DFT results

Q: What does r2SCAN give for the (104) surface of NiPd3 [P4/nmm]?
A: The surface energy is 1.62 J/m².

Q: What does r2SCAN give for the (001) surface of NdCo2Si2 [I4/mmm] (no spin)?
A: The surface energy is 1.62 J/m².

Q: What does r2SCAN give for the (10-1) surface of Ni5Si4 [P21/m] (NSP calculation)?
A: The surface energy is 1.88 J/m².

Task: estimate the r2SCAN result for the (100) surface of TaO2 [I41/a].
Answer: surface energy 1.24 J/m²

Task: estimate the r2SCAN+rVV10 result for the (130) surface of LaYSe3 [Cmcm].
Answer: surface energy 0.71 J/m²

Q: What does r2SCAN give for the (11-21) surface of hexagonal trinickel nitride (NSP calculation)?
A: The surface energy is 1.73 J/m².

Task: estimate the r2SCAN+rVV10 result for the (110) surface of ordered FeAs0.5P1.5 [Pm] (NSP calculation) (remark: may be polar).
Answer: surface energy 1.91 J/m²

Q: What does r2SCAN give for the (101) surface of Pt3GaSi5 [Imm2]?
A: The surface energy is 0.94 J/m².

Task: estimate the r2SCAN+U result for the (100) surface of rock-salt manganese monoxide.
Answer: surface energy 0.80 J/m²

Task: estimate the r2SCAN+U+rVV10 result for the (011) surface of alpha-copper(II) orthovanadate.
Answer: surface energy 0.86 J/m²

Task: estimate the r2SCAN result for the (0001) surface of Os4GeSi3 [R3] (remark: may be polar).
Answer: surface energy 2.33 J/m²

Q: What does r2SCAN+rVV10 give for the (111) surface of famatinite Cu3SbS4?
A: The surface energy is 0.50 J/m².

Task: estimate the r2SCAN result for the (001) surface of Mg2Zr3N5 [I4/mmm].
Answer: surface energy 1.10 J/m²

Q: What does r2SCAN+rVV10 give for the (211) surface of B2 FeCo [Pm-3m]?
A: The surface energy is 3.25 J/m².

Task: estimate the r2SCAN result for the (114) surface of Ni8Al2Si [I4/mmm] (NSP calculation).
Answer: surface energy 2.28 J/m²

Q: What does r2SCAN+rVV10 give for the (110) surface of antiperovskite Sr3SnO [Pm-3m]?
A: The surface energy is 0.85 J/m².

Q: What does r2SCAN give for the (10-11) surface of Cu3HfTa6O19 [P63/m] (remark: perhaps lowered by a distortion)?
A: The surface energy is 1.18 J/m².

Q: What does r2SCAN give for the (001) surface of L10 FeNi [P4/mmm]?
A: The surface energy is 2.64 J/m².

Q: What does r2SCAN give for the (101) surface of MnCo3B2 [Fmm2]?
A: The surface energy is 2.65 J/m².

Task: estimate the r2SCAN result for the (110) surface of Os2TaIn [Fm-3m].
Answer: surface energy 2.37 J/m²

Q: What does r2SCAN give for the (1-20) surface of KAlAs2S5 [P1]?
A: The surface energy is 0.36 J/m².

Task: estimate the r2SCAN result for the (11-2) surface of Yb2TaN3 [C2/c].
Answer: surface energy 1.20 J/m²

Task: estimate the r2SCAN result for the (010) surface of NbWB [Cmcm].
Answer: surface energy 3.35 J/m²

Task: estimate the r2SCAN+rVV10 result for the (001) surface of Ca2CuCl5 [P-1].
Answer: surface energy 0.11 J/m²

Task: estimate the r2SCAN result for the (11-20) surface of ScCuSb [R3m].
Answer: surface energy 1.18 J/m²

Task: estimate the r2SCAN result for the (11-22) surface of LiSrAl2N3 [P63/mmc] (remark: may be polar).
Answer: surface energy 0.75 J/m²

Q: What does r2SCAN give for the (221) surface of Cs3BiO3 [P213] (remark: perhaps lowered by a distortion)?
A: The surface energy is 0.26 J/m².

Q: What does r2SCAN give for the (010) surface of Mg6AgGa3 [P21/m]?
A: The surface energy is 0.61 J/m².

Task: estimate the r2SCAN result for the (100) surface of Hf2Mo2SiO12 [Pbcn].
Answer: surface energy 0.49 J/m²

Q: What does r2SCAN+rVV10 give for the (001) surface of Ni22Ge7S4 [Cm]?
A: The surface energy is 0.13 J/m².

Q: What does r2SCAN give for the (310) surface of Co5SiB2 [I4/mcm]?
A: The surface energy is 2.59 J/m².

Task: estimate the r2SCAN+U result for the (001) surface of CuAl2BO6 [Pnma].
Answer: surface energy 1.44 J/m²